Calculated properties

At the DD-PBE0 + transition-state theory with r²SCAN prefactors level, interstitial H in amorphous In-Ga-Zn oxide (In:Ga:Zn = 1:1:2) (162-atom sample no. 4) (remark: a learned potential made the glass; the activation energy is too high, to judge by measurements) shows a log10(D [cm²/s]) (q = +1, T = 100 °C) of -20.9, a log10(D [cm²/s]) (q = +1, T = 200 °C) of -16.8, a log10(D [cm²/s]) (q = +1, T = 300 °C) of -14.2 and a log10(D [cm²/s]) (q = +1, T = 400 °C) of -12.3. At the HSE06 (relaxed in HSE06) + transition-state theory with r²SCAN prefactors level, H interstitial in amorphous SnO2 (156-atom sample no. 4) (remark: a learned potential made the glass; the activation energy is too high, to judge by measurements on In-Ga-Zn oxides) shows a log10(D [cm²/s]) (q = +1, T = 100 °C) of -18.1, a log10(D [cm²/s]) (q = +1, T = 200 °C) of -14.7, a log10(D [cm²/s]) (q = +1, T = 300 °C) of -12.4 and a log10(D [cm²/s]) (q = +1, T = 400 °C) of -10.8. According to r²SCAN + transition-state theory, interstitial H in amorphous In-Ga-Sn oxide (In:Ga:Sn = 4:1:1) (155-atom sample no. 4) (remark: a learned potential made the glass; the activation energy is too high, to judge by measurements on In-Ga-Zn oxides) has a log10(D [cm²/s]) (q = +1, T = 100 °C) of -19.1, a log10(D [cm²/s]) (q = +1, T = 200 °C) of -15.4, a log10(D [cm²/s]) (q = +1, T = 300 °C) of -12.9 and a log10(D [cm²/s]) (q = +1, T = 400 °C) of -11.2. At the HSE06 (relaxed in HSE06) + transition-state theory with r²SCAN prefactors level, an O vacancy in amorphous InGaZnO4 of low density (5.24 g/cm³) (168-atom sample no. 6) (remark: a learned potential made the glass; not checked against measurements; corrected for the glass's own relaxation) shows a log10(D [cm²/s]) (q = +2, T = 100 °C) of -25.3 and a log10(D [cm²/s]) (q = +2, T = 200 °C) of -19.9.